First-principles data

amorphous indium-zinc oxide (2:1 In:Zn), In atom (bonded to 5 O at 2.06 to 2.24 Å), defect-free quenched configuration #2 | HSE06 on r²SCAN geometries (remark: such values missed their lab check, which had only other elements; a learned potential made the glass) | ¹¹⁵In quadrupolar coupling constant C_Q: -86 MHz
In-Ga-Zn oxide (amorphous, 3:1:2 metal atomic ratio), In atom (bonded to 6 O at 2.05 to 2.39 Å), defect-free quenched configuration #3 | r²SCAN (remark: such values missed their lab check, which had only other elements; a learned potential made the glass) | ¹¹⁵In quadrupolar coupling constant C_Q: -279 MHz | electric field gradient asymmetry parameter: 0.37
amorphous In2O3, In atom (bonded to 5 O; to 6 O without the defect; 2.85 Å from the defect) at an O vacancy holding two H (charge +2; as one H on metal and a hydroxyl; the missing O was bonded to 4 In; nearest metals In at 2.1 Å, In at 2.5 Å, In at 2.8 Å, In at 2.9 Å and In at 3.5 Å) | LAK on r²SCAN geometries (remark: such values missed their lab check, which had only other elements; a learned potential made the glass) | ¹¹⁵In quadrupolar coupling constant C_Q: 180 MHz
In-Ga-Zn oxide (amorphous, 2:1:2 metal atomic ratio), In atom (bonded to 5 O; 3.29 Å from the defect) at interstitial H (charge -1; as H on metal; nearest metals Ga at 1.6 Å, Ga at 2.1 Å, Zn at 2.9 Å, Ga at 3.2 Å and Ga at 3.2 Å) | HSE06 on r²SCAN geometries (remark: such values missed their lab check, which had only other elements; a learned potential made the glass; usually not the lowest form at this charge) | ¹¹⁵In quadrupolar coupling constant C_Q: 296 MHz